Calculated properties

Compound, Method, Energy difference ΔE with respect to the P3m1 phase [meV per atom]
rock-salt silicon carbide, GFN1-xTB (tight binding), 830.0